Calculations on CuOsO$_{2}$ in R$\bar{3}$m, No. 166 (treated as non-magnetic) with r2SCAN yield a formation energy per atom of -0.39 eV per atom.

Calculations on MnMo2O7 in R-3 with r2SCAN+U yield a maximum local magnetic moment of 4.20 μ_B, a saturation magnetization of 0.00 T and an energetic preference for ferromagnetism over the lowest-lying alternative ordering of -3 meV per magnetic atom.

Calculations on LaRu$_{2}$Si$_{2}$ in I4/mmm, No. 139 with r2SCAN yield an excess of occupied over unoccupied states in the immediate vicinity of E$_{F}$ of 3 % and a smaller of the densities of states just below and just above the Fermi level of 0.40 per eV per atom.

Calculations on Li$_{4}$Fe$_{3}$GaO$_{8}$ in R$\bar{3}$m, No. 166 with r2SCAN+U yield an atomic volume of 9.1 Å3/atom.